Calculated properties

formula & space group & system & theory & remark & electron affinity [eV] \\
\hline
zinc-blende BP (1 1 0) surface & - & d$_{slab}$ = 9.6 Å & r²SCAN+rVV10 & - & 5.07 \\
YHSe$_{2}$ & - & point defect V$_{\mathrm{Se}}$[0] (3-fold site) in a sheet, 32-atom simulation cell & DFT-PBEsol & doubtful & 4.39 \\
Cs$_{2}$MnBr$_{6}$ (1 1 1) surface & Fm-3m & d$_{slab}$ = 12.2 Å & EV93 & - & 4.79 \\
C$_{3}$NH$_{5}$Br & - & point defect I$_{\mathrm{Br}}$ in a sheet, with 25% iodine & DFT-r2SCAN & doubtful & 2.93 \\
Ga$_{3}$AlBAs$_{5}$ (0 1 0) surface & Cm & d$_{slab}$ = 3.9 Å & r²SCAN+D3(BJ) & - & 3.71 \\
Pb$_{4}$SnS$_{3}$Se$_{2}$ (1 0 0) surface & Imm2 & d$_{slab}$ = 8.4 Å & revTPSS & - & 3.44 \\
MgZnSe2 & Pna21 & (110) surface, 10.7 Å film & optB88-vdW & - & 3.77 \\
MgGaNO (1 0 0) surface & Pca2$_{1}$ & d$_{slab}$ = 8.4 Å & DFT-PBEsol & - & 3.44 \\
Ca$_{2}$ZrO$_{4}$ (0 1 0) surface & Pbam & d$_{slab}$ = 9.8 Å & DFT-r2SCAN & - & 1.21 \\
Al$_{3}$B$_{2}$P$_{4}$As (0 1 0) surface & Cm & d$_{slab}$ = 7.1 Å & PBEsol+D3(BJ) & - & 4.52 \\
ordered NiSe$_{1.5}$S$_{0.5}$ & - & 2D sheet & rMS-RPBEl & - & 4.77 \\
PoHgSe$_{2}$ & C2/m & 2D sheet, 2L & revTPSS & - & 4.06 \\